Q: What does r²SCAN give for Mn5Fe2 (C2/c)?
A: The manganese 3d occupation number per atom is 5.6, the normalized first moment of the occupied Mn 3d projected density of states about E$_F$ is -3.09 eV, the iron 3d occupation number per atom is 6.8 and the normalized first moment of the occupied Fe 3d projected density of states about E$_F$ is -2.45 eV.